Simulation summary

half-Heusler NbCoGe | hybrid DFT (HSE06) (remark: doubtful) | hole conductivity effective mass (directional harmonic mean): 0.600 m_0
Ba2SrS3 (P-3m1) | DFT (LDA) | hole conductivity effective mass (directional harmonic mean): 0.534 m_0
Al4CS4 (Cmc21, orthorhombic) | DFT (r2SCAN) | hole conductivity effective mass (directional harmonic mean): 0.845 m_0
BaBi2O6 (P-31m, trigonal) | DFT (r2SCAN) (remark: doubtful) | hole conductivity effective mass (directional harmonic mean): 2.357 m_0
MgCu2GeSe4 (I-42m) | BEEF-vdW (remark: doubtful: the gap is so narrow that the bands may be inverted) | hole conductivity effective mass (directional harmonic mean): 0.179 m_0
HfZr2S6 (P-31m) | rev-vdW-DF2 | hole conductivity effective mass (directional harmonic mean): 0.704 m_0
CuIrS2 (C2/m, monoclinic) | DFT-PBEsol (remark: doubtful: the gap is so narrow that the bands may be inverted) | hole conductivity effective mass (directional harmonic mean): 0.905 m_0
ZnTa2O6 (P42/mnm, tetragonal) | DFT-PBEsol | hole conductivity effective mass (directional harmonic mean): 1.876 m_0 | Voigt–Reuss–Hill shear modulus: 85.23 GPa | isotropic Young's modulus in the Voigt–Reuss–Hill (VRH) scheme: 224.1 GPa | c11: 252.8 GPa | c12: 169.1 GPa
ZrPt2Se5Te (Cm, monoclinic) | TASK | hole conductivity effective mass (directional harmonic mean): 0.858 m_0
Sn2GeS2Se4, two-dimensional (2D) nanosheet | r2SCAN+D3(BJ) | hole conductivity effective mass (directional harmonic mean): 0.409 m_0
Be2Si2AsP3 (Pm, monoclinic) | hybrid DFT (HSE06) | hole conductivity effective mass (directional harmonic mean): 0.405 m_0 | excess enthalpy over a mechanical mixture of Pmn21 BeSiP2 and Pmn21 BeSiAs2: 6.731 meV per atom
Cu2HfS3 (P21/m, monoclinic) | DFT (r2SCAN) | hole conductivity effective mass (directional harmonic mean): 0.567 m_0